Simulation summary

With transition-state theory on r2SCAN+rVV10 with PBEsol's prefactor, we obtain for an isolated W adatom on Mo(110) with 25% Mn in the top layer (remark: not checked against measurements; the added element's arrangement is assumed; the prefactor is assumed, and may be tenfold off) a Γ_ex per path for adatom exchange with a surface atom at 25 °C of 7.1e-25 s⁻¹, a Γ_ex per path for adatom exchange with a surface atom at 100 °C of 1.5e-17 s⁻¹, a Γ_ex per path for adatom exchange with a surface atom at 250 °C of 3.4e-09 s⁻¹ and a Γ_ex per path for adatom exchange with a surface atom at 400 °C of 0.00015 s⁻¹.

Calculations on a regular Si-O bond near the interface of nitrided SiO2 on Si0.75Ge0.25(110) strained to Si (0.0 Å into the amorphous SiO2 from interface 1, total charge 0, reaction: among the atoms of Si-O + H2, a step that breaks H-H and forms Si-H and O-H) with r2SCAN+rVV10 (remark: one path at one site in one model; not checked against measurements) yield an energy change of the reaction (products minus reactants) of 1.23 eV.

With transition-state theory on PBEsol, we obtain for a single Cu adatom on Ir_1ML/Cu(111) (pseudomorphic) (remark: not checked against measurements; probably depends on the cell's size; the added element's arrangement is assumed; the prefactor is assumed, and may be tenfold off) a site-to-site jump frequency per path along the easiest direction at 25 °C of 1e+10 s⁻¹ and a site-to-site jump frequency per path along the easiest direction at 100 °C of 4.7e+10 s⁻¹.

With PBEsol + non-self-consistent spin-orbit coupling on rescaled r2SCAN geometries, we obtain for a free-standing 0.8 nm thick (10-10) film of Pt2Al3 (P-3m1) (7 atomic layers, both faces Al-terminated, 300 K, current along [0001]) (remark: not checked against measurements) a conductance per unit width in the ballistic limit (Fermi energy shifted by -0.2 eV) of 2.49 G₀/nm, a conductance per unit width in the ballistic limit (Fermi energy shifted by -0.1 eV) of 2.39 G₀/nm, a conductance per unit width in the ballistic limit (Fermi energy shifted by +0.1 eV) of 2.40 G₀/nm and a conductance per unit width in the ballistic limit (Fermi energy shifted by +0.2 eV) of 2.74 G₀/nm.

With HSE06, we obtain for interstitial H in amorphous Sn-Zn oxide (Sn:Zn = 1:2) (mean over 9 sites with 2 Zn around the site, Fermi level at the conduction band minimum, against ½H2) (remark: a learned potential made the glass; not checked against measurements; some of its traps are shallow in r2SCAN, and may ionise in a larger cell) a q = -1 formation energy (hydride-only data for q = -1) of 0.92 eV.

Calculations on TaCl5 on anatase TiO2(101) with a fluorinated surface of 5.2 terminal F and 5.2 bridging F per nm² (coverage 0.86 per nm², intact) with rev-vdW-DF2//r2SCAN+rVV10 (remark: not checked against measurements) yield a binding energy to the surface (negative if bound) of -0.46 eV.

Calculations on CH3* on Al/Rh-terminated RhAl(110) precovered with 5.9 P*/nm² (1.01 nm² cell) with optB88-vdW//rev-vdW-DF2 (remark: the same calculation in rev-vdW-DF2 missed its lab check on clean surfaces) yield a ΔE_ads (negative for stable adsorption) of -2.52 eV and a change in adsorbate binding energy from the clean surface (positive = weakened, negative = strengthened) of -0.69 eV.

With RPBE//rev-vdW-DF2, we obtain for the CH3CHC adsorbate on Rh(100) (remark: the same calculation in rev-vdW-DF2 missed its lab check) a ΔE_form (ref. CH4(g) and H2(g)) of 2.90 eV.